Simulation summary

amorphous InGaZnO4 of low density (5.24 g/cm³), Ga atom (bonded to 4 O at 1.83 to 1.87 Å), defect-free, quenched sample 7 | r2SCAN (remark: such values missed their lab check; a learned potential made the glass) | ⁷¹Ga quadrupolar coupling constant C_Q 8.2 MHz | η (EFG) 0.83